- zirconium carbide (ZrC2) in P6/mmm: HSE06 (remark: doubtful: it includes the strain energy of another functional's geometry) energy of formation 0.8 eV/atom
- molybdenum bromide (MoBr6) in P-31m, at 4.5 GPa: HSE06+D3(BJ) theoretical band gap 0.4 eV
- cobalt platinum bromide (CoPtBr6) in R-3: HSE06 net moment 0.4 μB/atom
- ruthenium aluminum silicide (Ru2AlSi) in Fm-3m, under uniaxial strain of -0.5% in the [110] direction: PET-OMat-S (machine-learned potential) (remark: without LO-TO splitting) top optical phonon 345 cm-1
- Br2 K2 O1 Rb2 in I4/mmm: MACE-MPA-0 (machine-learned potential) bulk modulus 15 GPa
- Br4 Cl2 Cs1 Li1 Zr1 in C2: rev-vdW-DF2 (remark: doubtful) hole mass (harmonic mean over directions) 4.178 m_e
- Ag1 Au4 Ba2 Cd2 Zn1 in C222: PBEsol energy of formation -0.4 eV/atom
- zinc hafnium oxide (ZnHfO3) in Amm2: HSE06 (remark: doubtful: two programs disagree under PBEsol; without LO-TO splitting) top optical phonon 800 cm-1